Simulation summary

Si, substitutional molybdenum, charge -1, spin 1/2, about D2d symmetry, nucleus: Mo with 4 Si at 2.41 Å, part of the defect and with the most spin
functional: DD-PBE0 on HSE06 geometries
remark: transition-metal guests' couplings missed their lab check; the orbital term is left out, and may be large
isotropic ⁹⁵Mo hyperfine coupling a: 29.7 MHz
axial ⁹⁵Mo hyperfine coupling b (A∥ = a + 2b): -15.7 MHz